With DFT (r2SCAN), we obtain for a neutral missing neodymium atom (VNd) in B4 Nd1 Os1 [Pbam] (remark: 4f moments left out) a change of the net moment by a vacancy of 0.00 μB.

Calculations on O4 Sn1 Ti1 [Pmma] with r2SCAN+U yield a formation energy of -2.57 eV per atom.

Calculations on BaCaO2 [R-3m] (element: O) with DFT (r2SCAN) yield an energy of a vacancy of O in a face of 5.89 eV.

Calculations on Lu4 O35 S1 Ta12 [Cm] with the Bethe-Salpeter equation (on r2SCAN's bands) yield a binding energy of the lowest singlet exciton by the Bethe-Salpeter equation of 0.697 eV and a height of the lowest singlet exciton above the lowest triplet of 119.3 meV.

Calculations on Se2 Sr3 Te1 (001) [Immm] with r2SCAN+rVV10 yield a surface energy of 0.46 J/m².

Calculations on As1 Li2 O6 Sb1 [R3] with G₀W₀@r2SCAN (with r2SCAN's spin-orbit coupling added) yield a computed least direct gap by G0W0 with spin-orbit coupling of 6.40 eV and a computed excess of the least direct gap over the band gap by G0W0 with spin-orbit coupling of 0.21 eV.

Calculations on Al1 In2 P3 [I-4m2] with DFT (r2SCAN) yield a density of 4.06 g/cm³, an energy above competing phases of 15 meV/atom and a cohesive energy of 3.58 eV/atom.

Calculations on the (110) surface of Ti3TaRu3Cu2 [I4mm] with the study of adsorption in HSE06 (starting from r2SCAN's structures) yield an adsorption energy of H by HSE06 of -1.19 eV, an adsorption energy of CO by HSE06 of -2.13 eV and an adsorption energy of H less that of CO by HSE06 of 0.94 eV.

Calculations on Hf1 Re1 (221) [Pm-3m] with DFT (PBEsol) yield a work function of 4.21 eV.

Calculations on Al11 Mn4 (-111) [P-1] (slab: large) with DFT (r2SCAN) yield an adsorption energy of H by r2SCAN of -0.28 eV, an adsorption energy of N by r2SCAN of -1.14 eV and an adsorption energy of H less that of N by r2SCAN of 0.86 eV.

With DFT (r2SCAN), we obtain for Co1 O6 Sr2 Ta1 (10-12) [P63/mmc] (nonmagnetic calculation) a surface energy of 1.87 J/m².

With DD-r2SCANH with spin-orbit coupling, we obtain for Ba3 F1 H2 Lu3 O6 [C2] a computed band gap of 6.55 eV.

Calculations on Ag1 Se2 Y1 [Pnma] with DFT (r2SCAN) yield a formation energy of -1.43 eV per atom.

Calculations on Mo1 S2 [C2/m] with r2SCAN+D4 yield a magnetic moment of 0.00 μB per atom.

Calculations on La1 Pb1 S1 [Pmmn] with r2SCAN+rVV10 yield a computed band gap of 0.00 eV.

With hybrid DFT (HSE06), we obtain for ordered MgTe0.25Se0.5S0.25 [Pmm2] a computed least direct gap of 2.41 eV and a computed band gap with spin-orbit coupling of 2.31 eV.

Calculations on As1 Rh2 Th1 [Pnma] with r2SCAN+rVV10 yield a density of 11.64 g/cm³, a cohesive energy of 6.27 eV/atom and a states at Fermi level of 0.53 per eV per atom.

With G₀W₀@HSE06, we obtain for Bi1 Fe1 O4 [P2/c] (start: HSE06) a band gap by G0W0 from HSE06 of 1.74 eV, a least direct gap within one spin by G0W0 from HSE06 of 1.74 eV, a splitting of the conduction edge between the spins by G0W0 from HSE06 of 0.00 eV and a splitting of the valence edge between the spins by G0W0 from HSE06 of 0.00 eV.

With DFT (r2SCAN), we obtain for Ni4 O16 V1 W3 [C2] (remark: the magnetic order is undecided) a largest atomic moment of 1.63 μB, a magnetisation of 0.05 T and a lead of parallel spins over the best other order of -2 meV per magnetic atom.

Calculations on the (101) surface of Li7BiS2 [I41md] (another cut) with r2SCAN+rVV10 (remark: may be polar) yield a surface energy of 0.59 J/m².

Calculations on La7Cu16SnO32 [P1] with hybrid DFT (HSE06) (remark: the magnetic order is undecided) yield a magnetic moment of 0.16 μB per atom.

With DFT (r2SCAN), we obtain for kotoite-type Cd3(BO3)2 a formation energy of -1.92 eV per atom.

With hybrid DFT (HSE06), we obtain for As6 S5 [P1] a computed least direct gap of 2.32 eV.

Calculations on I1 P1 Se2 Zn4 (101) [I-42m] with DFT (r2SCAN) (remark: may be polar) yield a surface energy of 0.50 J/m².

With RPBE, we obtain for Ge7 Nb1 Sc13 Se7 (3-1-24) [R3] an adsorption energy of H by RPBE of -0.07 eV.

Calculations on Al1 Pt1 Sc1 [Imma] with DFT (r2SCAN) yield a root-mean-square Fermi velocity of 4.87 10⁵ m/s, a plasma frequency along a of 4.91 eV, a plasma frequency along b of 3.61 eV and a plasma frequency along c of 4.89 eV.

Calculations on Li1 Mg9 N20 Zr10 [I-4] with DFT (r2SCAN) yield a bulk modulus of 192 GPa.

With DFT (r2SCAN), we obtain for Ge3 O12 Sn4 Ti1 [R-3] a volume of 15.6 Å³ per atom.

Calculations on Al7 Pd1 Pt1 Ti1 [I4mm] with DFT (r2SCAN) yield a density of 5.42 g/cm³, an energy above competing phases of 11 meV/atom, a cohesive energy of 4.62 eV/atom and a states at Fermi level of 0.32 per eV per atom.

Calculations on Cs1 Ta8 Te12 [P-1] with vdW-DF-cx yield a density of 7.15 g/cm³, an energy above competing phases of 20 meV/atom and a states at Fermi level of 0.38 per eV per atom.

Calculations on Mn1 O7 Re1 Sc1 [P-3] with r2SCAN+U+rVV10 yield a density of 5.22 g/cm³ and an energy above competing phases of -18 meV/atom.

Calculations on C9 K1 Nb2 Ta7 [P4/mmm] with DFT (r2SCAN) yield a magnetic moment of 0.00 μB per atom.